amorphous SiO2 surface with a coverage of 4.1 OH/nm², etch step (*O)SiF3 + HF(g) + iPrOH(g) → *OH + CH3(CH(CH3)(OH))(g) + SiF4(g) (HF breaking the last Si-O back bond, with iPrOH as the proton's relay; once the site has reacted with 2 HF), reaction site: Si, initial bonds to F: 1.56, 1.57 and 1.57 Å, to O: 1.60 Å, bond broken: 1.60 Å, cell area: 1.45 nm² / HSE06-D3(BJ)//r²SCAN+rVV10 with a ωB97M-V cluster correction (remark: not checked against measurements; one patch of a glass that a learned potential made; one site of one small amorphous model; the surface is metastable, as it has a lower form) / co-adsorption energy of both molecules before reaction (negative if bound) -1.28 eV / reaction energy (from the separated reactants to the separated products) -0.16 eV / reaction energy (from the separated reactants to the adsorbed products, before desorption) -0.75 eV / desorption energy of both gaseous products 0.59 eV